{"formula": "MoO₂(CH₃)Cl adsorbate on Mo(111)", "xc": "rev-vdW-DF2", "remark": "this method missed its lab check; some starts fell apart, so it may be short-lived", "formation energy (against Mo(s), CH4(g), HCl(g), H2O(g) and H2(g)) [eV]": -4.84}
{"formula": "Ti(CH3C(CH2)CH3)CpCl2 adsorbed on Al-terminated Al3Ti(110)", "xc": "rev-vdW-DF2", "remark": "this method missed its lab check; some starts fell apart, so it may be short-lived", "formation energy (against Ti(s), CH4(g), HCl(g) and H2(g)) [eV]": 4.45}
{"formula": "F dopant at the O site of amorphous In-Ga-O with cation ratio In:Ga = 1:2", "case": "averaged across sites, EF at the CBM, relative to half the F₂ and half the O₂ energies", "xc": "HSE06 (relaxed in HSE06)", "remark": "a learned potential made the glass; not checked against measurements; some sites trap no further electrons", "formation energy (charge +1) [eV]": -0.44}
{"formula": "interstitial H2O (molecular or as 2 OH) in a-In-Ga-Zn-O with In:Ga:Zn = 1:2:1", "case": "at a site beside a void where it rests at charge 0 as two hydroxyls, with O bonded to Ga at 1.94 Å, Zn at 2.23 Å, In at 2.29 Å, and O bonded to Ga at 2.10 Å, Ga at 2.13 Å, Zn at 2.44 Å, Fermi level at the conduction band minimum, against water vapour", "xc": "r²SCAN", "remark": "a learned potential made the glass; not checked against measurements, and a related check on crystals missed; without dispersion; one site in one model", "formation energy (charge 0) [eV]": -0.70}
{"formula": "SiH(CH₃)₂ adsorbate on Ir(111)", "xc": "RPBE//rev-vdW-DF2", "remark": "the same calculation in rev-vdW-DF2 missed its lab check; some starts fell apart, so it may be short-lived", "formation energy (against CH4(g), SiH4(g) and H2(g)) [eV]": 0.16}
{"formula": "Si-terminated MoSi₂(101̄1) slab (hexagonal bulk structure) with Mo(PF₃)₂ adsorbed", "xc": "r2SCAN+rVV10//rev-vdW-DF2", "remark": "the same calculation in rev-vdW-DF2 missed its lab check", "formation energy (against Mo(s), HF(g), PH3(g) and H2(g)) [eV]": -5.13}
{"formula": "O at an interstitial site in amorphous InGaZnO₄ formed by cooling at 270 K/ps", "case": "at a site where it rests at charge 0 as a peroxide ion, with O bonded to In at 2.17 Å, In at 2.23 Å, In at 2.24 Å, and O bonded to Ga at 1.90 Å, In at 2.25 Å, Fermi level at the conduction band minimum, against ½O2", "xc": "DD-PBE0", "remark": "a learned potential made the glass; not checked against measurements, and a related check on crystals missed; one site in one model", "formation energy (charge 0) [eV]": 0.94, "formation energy (charge -2) [eV]": -2.02}
{"formula": "Ni(dmap) adsorbed on Al/Ni-terminated NiAl(110)", "case": "dmap: 1-dimethylamino-2-propoxide", "xc": "RPBE//rev-vdW-DF2", "remark": "the same calculation in rev-vdW-DF2 missed its lab check", "formation energy (against Ni(s), CH4(g), H2O(g), NH3(g) and H2(g)) [eV]": 5.66}
{"formula": "Al(CH3)Cp adsorbed on Al/Rh-terminated RhAl(110)", "xc": "RPBE//rev-vdW-DF2", "remark": "the same calculation in rev-vdW-DF2 missed its lab check", "formation energy (against Al(s), CH4(g) and H2(g)) [eV]": 6.05}
{"formula": "an O vacancy in amorphous In-Ga-Zn oxide (In:Ga:Zn = 5:1:3)", "case": "mean over sites, Fermi level at the conduction band minimum, against ½O2", "xc": "r²SCAN", "remark": "a learned potential made the glass; not checked against measurements; some of its traps are shallow in r2SCAN, and may ionise in a larger cell", "formation energy (charge 0) [eV]": 3.62}
{"formula": "SiHCl2 adsorbed on Co/Si-terminated CoSi2(110)", "xc": "r2SCAN+rVV10//rev-vdW-DF2", "remark": "the same calculation in rev-vdW-DF2 missed its lab check", "formation energy (against HCl(g), SiH4(g) and H2(g)) [eV]": -2.90}
{"formula": "CCHCO adsorbed on Ru(0001)", "xc": "rev-vdW-DF2", "remark": "this method missed its lab check", "formation energy (against CH4(g), H2O(g) and H2(g)) [eV]": 3.09}
{"formula": "V_O in a-In-Ga-Zn-O (In:Ga:Zn = 2:3:1)", "case": "averaged over sites, EF = CBM, ½O₂ reference", "xc": "HSE06", "remark": "a learned potential made the glass; not checked against measurements", "formation energy (charge +2) [eV]": 3.40}
{"formula": "V_O in a-In-Ga-Zn-O (In:Ga:Zn = 4:1:1)", "case": "O environment 2In + 1Ga, 3-site mean, EF at the conduction band edge, with respect to ½O₂", "xc": "HSE06", "remark": "a learned potential made the glass; not checked against measurements; some of its traps are shallow in r2SCAN, and may ionise in a larger cell", "formation energy (charge 0) [eV]": 3.23}
{"formula": "cyclo[CH2CH2CH2CH2CH2CH] adsorbed on Co(0001)", "xc": "RPBE//rev-vdW-DF2", "remark": "the same calculation in rev-vdW-DF2 missed its lab check", "formation energy (against CH4(g) and H2(g)) [eV]": 6.26}
{"formula": "F interstitial in amorphous In-Ga-Zn-O (In:Ga:Zn = 4:2:3)", "case": "site where it relaxes to a fluoride ion in the -1 charge state, d(F–In) = 2.25, 2.31, 2.47 Å, EF = EC, μ_F = ½E(F₂)", "xc": "HSE06", "remark": "a learned potential made the glass; not checked against measurements; one site in one model", "formation energy (charge -1) [eV]": -3.15}
{"formula": "interstitial F in amorphous In-Ga oxide (In:Ga = 2:1)", "case": "at a site where it rests at charge -1 as a fluoride ion, with F bonded to Ga at 1.98 Å, In at 2.25 Å, Fermi level at the conduction band minimum, against ½F2", "xc": "r²SCAN", "remark": "a learned potential made the glass; not checked against measurements; one site in one model; includes a lasting rearrangement of the glass", "formation energy (charge -1) [eV]": -2.53}
{"formula": "N on O's site in amorphous In-Zn oxide (In:Zn = 1:2)", "case": "at an O site originally bonded to Zn at 1.95 Å, Zn at 2.03 Å, In at 2.12 Å, In at 2.51 Å, Fermi level at the conduction band minimum, against ½N2 and ½O2", "xc": "DD-PBE0", "remark": "a learned potential made the glass; not checked against measurements, and a related check on crystals missed; one site in one model", "formation energy (charge -1) [eV]": 3.96}
{"formula": "CH₃CCHC(CH₃)O/Al₃Sc(111) with mixed Al/Sc termination", "xc": "RPBE//rev-vdW-DF2", "remark": "the same calculation in rev-vdW-DF2 missed its lab check", "formation energy (against CH4(g), H2O(g) and H2(g)) [eV]": 5.42}
{"formula": "O interstitial in amorphous In-Ga-Zn-O (In:Ga:Zn = 1:4:1)", "case": "at a site where it rests at charge 0 as a peroxide ion, with O bonded to Ga at 1.90 Å, Zn at 2.00 Å, and O bonded to Ga at 2.00 Å, Ga at 2.18 Å, Fermi level at the conduction band minimum, against ½O2", "xc": "HISS", "remark": "a learned potential made the glass; not checked against measurements, and a related check on crystals missed; a single hole may be bound too weakly; one site in one model", "formation energy (charge -1) [eV]": -1.00}
{"formula": "cyclo-[C(CCH₃)CCHCHCH] on Si-terminated NiSi₂(111)", "xc": "optB88-vdW//rev-vdW-DF2", "remark": "the same calculation in rev-vdW-DF2 missed its lab check", "formation energy (against CH4(g) and H2(g)) [eV]": 7.59}
{"formula": "Ti(HCl)(NH2)Cl adsorbed on N/Ti-terminated TiN(100)", "xc": "r2SCAN+rVV10//rev-vdW-DF2", "remark": "the same calculation in rev-vdW-DF2 missed its lab check", "formation energy (against Ti(s), HCl(g), NH3(g) and H2(g)) [eV]": -3.54}
{"formula": "Cl dopant at the O site of amorphous In-Ga-O with cation ratio In:Ga = 1:1", "case": "O site, pre-defect bonds 1.84/1.84 Å to Ga and 2.18 Å to In, EF = EC, vs. ½Cl₂ and ½O₂", "xc": "HSE06", "remark": "a learned potential made the glass; not checked against measurements; one site in one model; the ion has left its site, so it's more like an interstitial near a neutral vacancy", "formation energy (charge -1) [eV]": 3.53}
{"formula": "substitutional nitrogen impurity (N_O) in amorphous In-Ga-Zn-O of composition In:Ga:Zn = 3:2:1", "case": "on a fourfold O site with Ga (1.88, 1.89 Å) and In (2.25, 2.29 Å) neighbors in the pristine host, Fermi energy at the conduction band edge, with respect to ½N₂ and ½O₂", "xc": "DD-PBE0", "remark": "a learned potential made the glass; not checked against measurements, and a related check on crystals missed; a single hole may be bound too weakly; one site in one model", "formation energy (charge 0) [eV]": 4.91}